Simulation summary

Within r²SCAN, monoclinic barium zirconium oxide (Ba₃ZrO₅) (space group C2, no. 5) is found to have an atomic volume of 18.1 Å^3/atom.
orthorhombic B3 Bi1 Sc4 (space group Cmme, no. 67) was studied in r²SCAN, where its mass density equals 5.05 g cm⁻³, its energy above the convex hull of competing phases equals 54 meV atom⁻¹, its atomisation energy per atom equals 5.32 eV/atom and its total density of states (TDOS) at EF equals 0.45 per eV per atom.
rhombohedral sodium hexafluoroantimonate (space group R-3, no. 148) was studied in r²SCAN, where its net magnetic moment μ equals 0.00 μB per atom.
Y3Se2S (space group Immm) was studied in r²SCAN, where its mass density equals 5.50 g cm⁻³, its energy above the convex hull of competing phases equals 14 meV atom⁻¹, its atomisation energy per atom equals 5.49 eV/atom and its total density of states (TDOS) at EF equals 0.45 per eV per atom.
Within r²SCAN, triclinic barium ruthenium phosphide (Ba₃RuP₃) (space group P-1, no. 2) is found to have a mass density of 5.03 g cm⁻³, an energy above the convex hull of competing phases of 102 meV atom⁻¹, an atomisation energy per atom of 4.32 eV/atom and a total density of states (TDOS) at EF of 0.13 per eV per atom.
1T-silicon ditelluride was studied in r2SCAN+D4, where its bulk elastic modulus equals 31 GPa.
monoclinic rubidium strontium beryllium hydride (Rb₂SrBeH₆) (space group P2₁/m, no. 11) was studied in r²SCAN, where its atomic volume equals 17.0 Å^3/atom.
Within PBEsol+DMFT at 600 K with a fixed double counting, cubic intermetallic ZrCo₅ (space group F-43m, no. 216) (double counting: fixed, bands: pbesol, kelvin: 600) is found to have a magnetic-ion PDOS normalized to the total DOS at the poorer DMFT gap edge (0 when the gap is absent or determined by a wide band) of 0.00 %.
Within r²SCAN, monoclinic Ag2 Cu2 Fe5 Na1 Se10 (space group P2, no. 3) is found to have an atomic volume of 25.3 Å^3/atom.
Within r2SCAN+U, monoclinic magnesium indium oxide (Mg₂In₂O₅) (space group C2/c, no. 15) (spin-restricted) is found to have a formation energy of -2.36 eV/atom.
the hexagonal intermetallic WOs₃ (20-21) surface (space group P6₃/mmc, no. 194) was studied in r²SCAN, where its surface energy γ equals 3.54 J m⁻².
Within r2SCAN+U, BiWO4 (space group Pna21) is found to have a shear modulus G of 60 GPa and a Young's modulus of elasticity of 150 GPa.
Bi14Fe12MoO42 (space group C2) was studied in r2SCAN+rVV10, where its mass density equals 7.85 g cm⁻³, its energy above the convex hull of competing phases equals 69 meV atom⁻¹ and its atomisation energy per atom equals 4.70 eV/atom.
Within r²SCAN, the orthorhombic B1 C1 Ti2 (010) surface (space group Cmcm, no. 63) is found to have a surface energy γ of 2.27 J m⁻².
hexagonal iron scandium rhodium oxide (Fe₃ScRh₂O₉) (space group P6₃/mcm, no. 193) was studied in r2SCAN+U, by a search for non-collinear orders, where its net magnetisation with non-collinear spins allowed equals 0.00 μB per formula unit.
Within r2SCAN+rVV10, FePdSb4 (space group P21/c) is found to have a maximum local magnetic moment of 2.46 Bohr magnetons, a magnetization of 0.00 T, an absolute spin polarisation at the Fermi level of 0.00 % and an energy change from FM to the most stable non-FM ordering of -39 meV per magnetic atom.
Within r²SCAN, LaGa3O3 (space group Pc) is found to have an atomic volume of 14.1 Å^3/atom.
monoclinic strontium zirconium selenide (Sr₃ZrSe₅) (space group C2/m, no. 12) was studied in PET-MAD, harmonic, on a structure that the potential relaxed and DFT didn't, where its lowest Γ-point optical phonon frequency from a machine-learned potential (negative if imaginary) equals 22 cm-1, its highest Γ-point phonon frequency without LO-TO splitting (machine-learning potential) equals 217 cm-1, its lowest cell-doubling zone-boundary phonon frequency (MLIP, imaginary modes shown as negative) equals 11 cm-1, its largest imaginary phonon frequency from a machine-learning potential (given as negative, 0 if none) equals 0 cm-1, its MLIP maximum phonon frequency equals 220 cm-1 and its ⟨ωph⟩ (ML potential) equals 125 cm-1.
Within G0W0 from r2SCAN, hexagonal cesium lead tin telluride (Cs₆Pb₃SnTe) (space group P6₃mc, no. 186) (start: r²SCAN) is found to have a lowest direct Eg^QP (G0W0 from r2SCAN) of 1.74 eV and an energy of the minimum direct gap above Eg in r²SCAN-based G₀W₀ of 0.00 eV.
Within HSE06, rhombohedral Mg1 O6 Sc1 Y1 Zr1 (space group R3, no. 146) is found to have a calculated Eg (direct) of 6.30 eV and a calculated energy gap including spin-orbit interaction of 6.20 eV.
trigonal barium cobalt nitride (BaCo₂N₂) (space group P-3m1, no. 164) was studied in r²SCAN, where its shear modulus G equals 62 GPa and its Young's modulus of elasticity equals 157 GPa.
LaBiPdS5 (space group Pmc21) was studied in r2SCAN+rVV10, where its net magnetic moment μ equals 0.00 μB per atom.
triclinic Co1 Cu1 Fe1 N4 Ni1 Sr2 (space group P1, no. 1) was studied in r²SCAN, where its formation energy equals -0.37 eV/atom.
rhombohedral titanium manganese germanide (Ti₆MnGe) (space group R-3m, no. 166) was studied in r²SCAN, where its atomic volume equals 16.2 Å^3/atom.